Computed values

Compound  Symmetry  observed  Theory  Remark  Result
Ta6WFe6  R-3m, No. 166  -  r2SCAN  -  max. atomic moment 2.32 μ_B; magnetic polarization J 0.00 T; modulus of the electron spin polarization P(E_F) 0.00 %; min(E_non-FM) − E_FM -50 meV per magnetic atom
AgPtO3  Cmcm, No. 63  -  r²SCANh  the magnetic order is undecided  max. atomic moment 0.24 μ_B; magnetic polarization J 0.20 T; min(E_non-FM) − E_FM 9 meV per magnetic atom
CuMn14S14I  I-4, No. 82  -  HSE06  -  max. atomic moment 4.31 μ_B; magnetic polarization J 0.00 T; min(E_non-FM) − E_FM -108 meV per magnetic atom
Co3SbTe3Se2  P2_1, No. 4  -  r2SCAN  -  max. atomic moment 1.23 μ_B; min(E_non-FM) − E_FM 24 meV per magnetic atom
Bi13O20  I23, No. 197  -  r2SCAN  the magnetic order is undecided  max. atomic moment 0.19 μ_B; magnetic polarization J 0.02 T; min(E_non-FM) − E_FM 0.0 meV per magnetic atom
K2ZnCoO4  Pc, No. 7  -  r2SCAN  -  max. atomic moment 2.95 μ_B; magnetic polarization J 0.00 T; min(E_non-FM) − E_FM -31 meV per magnetic atom
Au9Ti24N16  Cm, No. 8  -  r2SCAN  the magnetic order is undecided  max. atomic moment 1.15 μ_B; magnetic polarization J 0.08 T; modulus of the electron spin polarization P(E_F) 9 %; min(E_non-FM) − E_FM 0.0 meV per magnetic atom
CuCo2InS4  I-42m  -  r2SCAN  -  max. atomic moment 2.22 μ_B; magnetic polarization J 0.00 T; min(E_non-FM) − E_FM -135 meV per magnetic atom
Rb6Cu3MnTa2Se4S8  Fddd, No. 70  -  r2SCAN  the magnetic order is undecided  max. atomic moment 2.46 μ_B; magnetic polarization J 0.03 T; min(E_non-FM) − E_FM 0.0 meV per magnetic atom
MgMn4N5  R-3m, No. 166  -  r2SCAN  -  max. atomic moment 3.38 μ_B; magnetic polarization J 0.00 T; modulus of the electron spin polarization P(E_F) 0.00 %; min(E_non-FM) − E_FM -98 meV per magnetic atom
TiV4WAg2  P4/nmm, No. 129  -  r2SCAN  the magnetic order is undecided  max. atomic moment 0.68 μ_B; magnetic polarization J 0.00 T; modulus of the electron spin polarization P(E_F) 0.00 %; min(E_non-FM) − E_FM -2 meV per magnetic atom
MnNi8Zn3N3  P4/mmm, No. 123  -  r2SCAN  -  max. atomic moment 2.87 μ_B; magnetic polarization J 0.00 T; modulus of the electron spin polarization P(E_F) 0.00 %; min(E_non-FM) − E_FM -40 meV per magnetic atom
Nd3Cu2Sc(SO4)4(TeO3)4  P1  -  r²SCAN+U  4f moments left out  max. atomic moment 0.72 μ_B; magnetic polarization J 0.00 T; min(E_non-FM) − E_FM -2 meV per magnetic atom
Ba10RuO11  Immm, No. 71  -  r2SCAN  -  max. atomic moment 1.01 μ_B; magnetic polarization J 0.00 T; min(E_non-FM) − E_FM -76 meV per magnetic atom
BiFeO2(O2)  P2/c, No. 13  -  r²SCAN+U  -  max. atomic moment 3.75 μ_B; magnetic polarization J 0.00 T; min(E_non-FM) − E_FM -62.2 meV per magnetic atom
GdAlO3  R-3c, No. 167  GdAlO3 (Pnma): ordered moment = 6.1 μB (for Gd, below 0.83 of the Néel temperature, neutron diffraction)  r2SCAN  -  max. atomic moment 6.87 μ_B; magnetic polarization J 0.00 T; min(E_non-FM) − E_FM -2 meV per magnetic atom